Within r²SCAN+D3(BJ), BiBr2I [C2/m, #12] is found to have a directionally averaged hole effective mass (harmonic mean) of 1.451 m₀, a G_H of 5.56 GPa, a Hill Young's modulus E_H of 14.42 GPa and a polycrystalline Poisson's ratio ν (Hill average) of 0.297.
Al2MgSe4 [R-3m, #166] was studied in LDA, where its directionally averaged hole effective mass (harmonic mean) equals 0.662 m₀.
Within PBEsol, Ag4MgCaSi2S8 [Amm2, #38] (remark: doubtful) is found to have a directionally averaged hole effective mass (harmonic mean) of 1.716 m₀.
Within PBEsol, α-cadmium diphosphide (ε_biax = +2% in the (100) plane) is found to have a directionally averaged hole effective mass (harmonic mean) of 0.512 m₀, an E(ε) − E(0) of 5.183 meV per atom and an average in-plane stress (tensile positive) of 1.809 GPa.
Within PBEsol, CsTiSe2 [C2/c] (remark: doubtful: the gap is so narrow that the bands may be inverted) is found to have a directionally averaged hole effective mass (harmonic mean) of 2.923 m₀.
Within rVV10, C40H24S2 [P-1, #2] (at a pressure of 2 GPa) (remark: doubtful) is found to have a directionally averaged hole effective mass (harmonic mean) of 0.678 m₀.
TlBiF6 [R-3] was studied in r²SCAN, where its directionally averaged hole effective mass (harmonic mean) equals 3.273 m₀.
Within r²SCAN, Ta2SrK2O7 [I4/mmm, #139] (under uniaxial strain of -1% in the [110] direction) is found to have a directionally averaged hole effective mass (harmonic mean) of 1.956 m₀, an E(ε) − E(0) of 0.992 meV per atom and a uniaxial stress σ (positive in tension) of -2.211 GPa.
PbZnP2 [Aem2, #39] was studied in LMBJ (remark: doubtful: the gap is so narrow that the bands may be inverted), where its directionally averaged hole effective mass (harmonic mean) equals 0.145 m₀.
Within TASK, Ge2MgS2Te [P-3m1, #164] is found to have a directionally averaged hole effective mass (harmonic mean) of 0.270 m₀.
Within PBEsol, Tl2HfCl4Br2 [C2/m] is found to have a directionally averaged hole effective mass (harmonic mean) of 1.314 m₀.
Ca2MgO2I2 [C2/m] was studied in PBEsol, where its directionally averaged hole effective mass (harmonic mean) equals 0.722 m₀ and its median optical transition energy equals 6.618 eV.
Within HSE06+D3(BJ), C16H4Cl4N4 [P-1] (-0.5% biaxial strain in the (001) plane) (remark: doubtful) is found to have a directionally averaged hole effective mass (harmonic mean) of 1.210 m₀.
InBiTe3 [R3m, #160] was studied in r²SCAN+D3(BJ), where its directionally averaged hole effective mass (harmonic mean) equals 0.407 m₀.
Within r²SCAN, C16H22O8 [P-1] (at 3 GPa) is found to have a directionally averaged hole effective mass (harmonic mean) of 2.039 m₀.
Within r²SCAN+D4, CdLi4N2 [C2/m, #12] is found to have a directionally averaged hole effective mass (harmonic mean) of 1.198 m₀ and a median optical transition energy of 3.997 eV.
GaSiO3 [P-31m, #162] (under +2.25% shear between [1-100] and [0001]) was studied in LAK (remark: doubtful: the cell may not be fully relaxed), where its directionally averaged hole effective mass (harmonic mean) equals 0.615 m₀, its E(ε) − E(0) equals 0.575 meV per atom and its shear component of the stress tensor equals 0.872 GPa.
Within r²SCAN+D3(BJ), Mo3S4Se2 [Cm, #8] (at a pressure of 2 GPa) is found to have a directionally averaged hole effective mass (harmonic mean) of 0.691 m₀.
Zn3MgSe3Te [Amm2, #38] was studied in BLYP, where its directionally averaged hole effective mass (harmonic mean) equals 0.237 m₀.
Within WC, Pb6S2SeTe3 [C2/m] (remark: doubtful) is found to have a directionally averaged hole effective mass (harmonic mean) of 0.099 m₀.
KAlO2 [Pbca] (-0.8% biaxial strain in the (001) plane) was studied in PBEsol (remark: doubtful), where its directionally averaged hole effective mass (harmonic mean) equals 3.467 m₀.
H3PO4 [Cm] (at 4 GPa) was studied in HSE06+D3 (remark: doubtful), where its directionally averaged hole effective mass (harmonic mean) equals 2.607 m₀.
Within PBEsol, K2Cs4SbP [P-6m2, #187] (under uniaxial strain of +1% in the [0001] direction) (remark: doubtful: the gap is so narrow that the bands may be inverted) is found to have a directionally averaged hole effective mass (harmonic mean) of 1.359 m₀.
Within r²SCAN, corundum-type indium oxide (under +6.75% shear between [1-100] and [11-20]) (remark: doubtful) is found to have a directionally averaged hole effective mass (harmonic mean) of 1.402 m₀.
Within PBEsol, HgRbCsTe [P-43m, #215] is found to have a directionally averaged hole effective mass (harmonic mean) of 0.805 m₀ and an energy relative to the ordered F-43m structure of -6.744 meV per atom.
Nb9AsO25 [P4/n] (-3% uniaxial strain along [110]) was studied in r²SCAN+rVV10, where its directionally averaged hole effective mass (harmonic mean) equals 3.050 m₀, its E(ε) − E(0) equals 8.424 meV per atom and its uniaxial stress σ (positive in tension) equals -6.606 GPa.
C2H8CoN2O4Te2 [P21/c, #14] (at a pressure of 8 GPa) was studied in r²SCAN (remark: doubtful), where its directionally averaged hole effective mass (harmonic mean) equals 0.611 m₀.
Within PBEsol, MgZn3Se4 [P-43m] is found to have a directionally averaged hole effective mass (harmonic mean) of 0.276 m₀, a G_H of 23.77 GPa, a Hill Young's modulus E_H of 62.98 GPa, a single-crystal elastic constant C11 of 79.66 GPa and a single-crystal elastic constant C12 of 50.05 GPa.
C5H16N2O10P2 [P-1] was studied in LDA (remark: doubtful), where its directionally averaged hole effective mass (harmonic mean) equals 7.735 m₀.
CrBiI6 [C2, #5] was studied in MGGAC, where its directionally averaged hole effective mass (harmonic mean) equals 1.387 m₀ and its largest single-site spin moment (m_max) equals 3.149 μB.
SnNaAs [P63mc, #186] was studied in TASK, where its directionally averaged hole effective mass (harmonic mean) equals 0.435 m₀.
Within TASK, Rh3CoSb4S4 [R3, #146] is found to have a directionally averaged hole effective mass (harmonic mean) of 0.433 m₀.